Calculated properties

crystal & case & theory & remark & core-level F 1s binding energy (from the vacuum level of the adsorbate-free surface, calibrated to one measured line) [eV] \\
\hline
amorphous Al₂O₃ with 7.2 F atoms/nm² & surface F atom (bonded to Al; 0.4 Å above the adsorbate-free surface's top heavy atom) beside intact adsorbed ClF3, coverage 0.90 per nm² & r²SCAN ΔSCF on r²SCAN+rVV10 geometries & its lab check passed, but had no case like this; one small patch, and a learned potential made the glass; the surface is metastable, as it has a lower form; partly dissociated, with a bond stretched by over 18%; a bond of the surface opens & 692.18 \\